When a Si atom (bonded to 3 O at 1.63 to 1.64 Å and 1 N at 1.70 Å; bonded to the added N; 5.7 Å into the amorphous SiO2 from the other interface) at an O vacancy with added NH (charge 0; 6.3 Å into the amorphous SiO2 from the interface) in a stack of SiO2 on InGaZnO4 (both amorphous, model 2) is calculated with r2SCAN ΔSCF on HSE06 geometries (remark: atoms' shifts narrowly missed their lab check; one small model of the interface; the frozen core made Si's shifts 12% too large in test molecules), the E_B − ⟨E_B⟩ for Si 2p (average taken inside the amorphous SiO2 without the defect) is -0.15 eV.
When the gas-phase abstraction SiH2Cl2 + GeH3 → SiH2Cl + GeH3Cl is calculated with PW6B95-D3(BJ)//ωB97X-D3(BJ) (remark: the same calculation in ωB97M-V missed its lab check on activation energies), the enthalpy of activation at 298 K (doublet pathway, from separated reactants) is 77.1 kJ mol⁻¹.
When the reaction CuI* + Al* → AlI* + Cu* on Al/Cu-terminated η2-CuAl(001) (axes b < c < a) is calculated with rev-vdW-DF2 (remark: this method missed its lab check), the barrier height from the separately adsorbed reactants is 0.61 eV.
When the reaction Se-Se + HCl → Se-Cl + H-Se of one molecule with one Se-Se bond in amorphous GeSe2 (at one 2.34 Å bond picked for a low transition state and for a low product, with the attacked Se bonded to 1 Se and 1 Ge, and the leaving Se to 1 Se and 1 Ge at an angle of 101° to the bond) is calculated with rev-vdW-DF2 on r2SCAN+rVV10 geometries (remark: not checked against measurements; a learned potential made the glass; counted from a lower form of the glass), the energy of the pre-reaction complex relative to the gas-phase molecule and the bare glass is -0.44 eV.
When an antiparallel bilayer of Bi2SeTe2 in AbCaB CbAcB stacking (sites lettered from the bottom, anions in capitals) is calculated with r2SCAN+rVV10 (remark: not checked against measurements), the VBM energy at 0.08 of the way from Γ to K, with the vacuum level above the slab set to zero is -5.392 eV, the VBM weight on layer 1 from the bottom is 51 %, the VBM weight on layer 2 from the bottom is 49 %, the CBM energy at the Γ point referenced to the top-surface vacuum level is -4.519 eV, the layer-resolved CBM weight (layer 1, numbered bottom to top) is 47 % and the layer-resolved CBM weight (layer 2, numbered bottom to top) is 53 %.
When a W atom (bonded to 6 F, and to O of the surface) of intact adsorbed WF6 on (10-10)-oriented AlN whose outermost Al atoms each carry one OH and whose outermost N atoms each carry one H (coverage 1.08 per nm²) is calculated with HSE06 ΔSCF on r2SCAN+rVV10 geometries (remark: not checked against measurements; the surface is metastable, as it has a lower form; partly dissociated, with a bond stretched by over 18%; at best metastable, as a reacted form is lower; a bond of the surface opens; less sure, as electrons probably drifted into a level that the hole pulls down; less sure for a transition metal in a compound), the ΔE_B(W 4f7/2) relative to W bound to 6 F in WF6(g) is -3.60 eV.
When substitutional copper in Ge (at the measured lattice, charge -2, spin 1/2, about Cs symmetry) is calculated with PBEsol on HSE06 geometries (remark: probably depends on the cell's size; sensitive to the k-mesh), the integrated spin density summed over all Cu sites is 0.12 electrons and the integrated spin density summed over all Ge sites is 0.88 electrons.
When the reaction O-GaEt2* + N2O → O-GaEt(OEt)* + N2 (oxidant's insertion; following O-H* + GaEt3 → O-GaEt2* + C2H6; the grafted Ga is bonded to one O and one OH of the surface) on α-cristobalite SiO2(101) with 4.9 single silanols per nm² (1.63 nm² cell) is calculated with rev-vdW-DF2//r2SCAN+rVV10 (remark: not checked against measurements), the E_act (adsorbed reactants → TS) is 1.68 eV, the energy of the transition state with respect to the infinitely separated reactants is 1.47 eV, the reverse barrier from the adsorbed products is 4.57 eV and the overall activation energy (maximum energy increase from any state to any later state, including desorption) is 1.68 eV.
When Ni(CO) adspecies on the Al termination of Ni2Al3(10-11) is calculated with RPBE//rev-vdW-DF2 (remark: the same calculation in rev-vdW-DF2 missed its lab check), the formation energy referenced to solid Ni and gas-phase CH4, H2O and H2 is 0.93 eV.
When a defect pair of a beryllium substitutional on boron and a vacant nitrogen site in zinc-blende BN (charge 0, atom: Be with 3 N at 1.63 Å, part of the defect) is calculated with r²SCAN (remark: the vacancy's electrons may be shared out unevenly), the ground-state Bader charge of Be is 1.64 e.
When Pca2₁ HfO2 with 6.25% Lu on cation sites, compensated by vacancies on 1.56% of O sites ((001) film at -2% biaxial strain, one quasi-random Hf30Lu2O63 cell, single domain, axis 1 the long one and 3 along the polarization as counted from fluorite) is calculated with r2SCAN+rVV10 (remark: not checked against measurements), the second-order elastic constant C11 is 458 GPa, the second-order elastic constant C22 is 412 GPa, the second-order elastic constant C33 is 433 GPa, the second-order elastic constant C23 is 153 GPa, the second-order elastic constant C13 is 147 GPa and the second-order elastic constant C12 is 204 GPa.
We ran HSE06 on interstitial oxygen in ferroelectric orthorhombic HfO2 (net spin 0 μB at charge +2 and 1 μB at charge +1, in a metastable form at charge +2) (remark: one charge is never the lowest (negative U); one vibration describes it poorly; such values missed their lab check) and found that its effective phonon energy ħΩ in charge state +2, along the +2/+1 configuration coordinate is 52 meV, its Huang–Rhys factor for lattice relaxation after the charge-state change +2 → +1, evaluated in charge state +1 is 170, its effective phonon energy ħΩ in charge state +1, along the +2/+1 configuration coordinate is 25 meV and its photoluminescence linewidth at 0 K for recombination of a conduction-band electron with the defect in charge state +2 is 0.98 eV.